FeNi₄Rh (space group P6/mmm) was studied in r2SCAN meta-GGA, where its mean Bader charge (Fe) equals 0.62 e, its mean Bader charge (Ni) equals -0.04 e and its mean Bader charge (Rh) equals -0.47 e.
Within r2SCAN meta-GGA, Ni₅PtZn₂ (space group Cmmm) is found to have a mean Bader charge (Ni) of -0.01 e, a mean Bader charge (Pt) of -0.81 e and a mean Bader charge (Zn) of 0.42 e.
Within r²SCAN+rVV10, Am3Bi (space group P63/mmc) is found to have a mean Bader charge (Am) of 0.49 e and a mean Bader charge (Bi) of -1.48 e.
Zr₄CoCu₃ (space group Pmm2) was studied in r2SCAN meta-GGA, where its mean Bader charge (Zr) equals 1.34 e, its mean Bader charge (Co) equals -1.46 e and its mean Bader charge (Cu) equals -1.30 e.
Within r2SCAN meta-GGA, NaDy(SO₄)₂·H₂O (space group P3₁21) is found to have a mean Bader charge (Na) of 0.91 e, a mean Bader charge (Dy) of 2.35 e, a mean Bader charge (H) of 0.63 e, a mean Bader charge (S) of 4.10 e and a mean Bader charge (O) of -1.41 e.
Within r²SCAN+U, CsBa2Mn2F11 (space group I4/mmm) is found to have a mean Bader charge (Cs) of 0.96 e, a mean Bader charge (Ba) of 1.74 e, a mean Bader charge (Mn) of 2.02 e and a mean Bader charge (F) of -0.77 e.
Within r2SCAN meta-GGA, Li5NAt2 (space group Immm) is found to have a mean Bader charge (Li) of 0.88 e, a mean Bader charge (N) of -2.51 e and a mean Bader charge (At) of -0.93 e.
Hf₃IrAl₃Si₂ (space group P-62m) was studied in r2SCAN meta-GGA, where its mean Bader charge (Hf) equals 1.44 e, its mean Bader charge (Ir) equals -4.30 e, its mean Bader charge (Al) equals 1.74 e and its mean Bader charge (Si) equals -2.61 e.